{"formula": "Ta4ZnB", "sg": "P4/mcc", "xc": "r2SCAN meta-GGA", "nearest-neighbour bond length d(Ta–B) [angstrom]": 2.43, "Zn–Zn nearest-neighbor distance [angstrom]": 2.48}
{"formula": "BaIn2Sn2", "sg": "I4/mmm, #139", "xc": "r2SCAN meta-GGA", "nearest-neighbour bond length d(In–Sn) [angstrom]": 2.83, "nearest-neighbour bond length d(Ba–Sn) [angstrom]": 3.81}
{"formula": "La3In2Al", "sg": "P-3m1", "xc": "r2SCAN meta-GGA", "nearest-neighbour bond length d(La–In) [angstrom]": 3.33, "nearest-neighbour bond length d(La–Al) [angstrom]": 3.35}
{"formula": "Zr2AgAu2", "sg": "P4/mbm, #127", "xc": "r2SCAN meta-GGA", "nearest-neighbour bond length d(Zr–Au) [angstrom]": 2.75, "nearest-neighbour bond length d(Ag–Au) [angstrom]": 2.95}
{"formula": "MgAu3Ga", "sg": "Pmmn, #59", "xc": "r2SCAN meta-GGA", "nearest-neighbour bond length d(Au–Ga) [angstrom]": 2.54, "nearest-neighbour bond length d(Mg–Au) [angstrom]": 2.74}
{"formula": "Ti3Te2", "sg": "I4/mmm, #139", "xc": "r²SCAN+rVV10", "nearest-neighbour bond length d(Ti–Te) [angstrom]": 2.81}
{"formula": "Ca4AuBi", "sg": "P21/m", "xc": "r2SCAN meta-GGA", "nearest-neighbour bond length d(Ca–Au) [angstrom]": 2.93, "nearest-neighbour bond length d(Ca–Bi) [angstrom]": 3.26}
{"formula": "Tl3CuCd2F9", "sg": "C2/m, #12", "xc": "r²SCAN+U", "nearest-neighbour bond length d(Cu–F) [angstrom]": 1.90, "nearest-neighbour bond length d(Cd–F) [angstrom]": 2.20, "nearest-neighbour bond length d(Tl–F) [angstrom]": 2.91}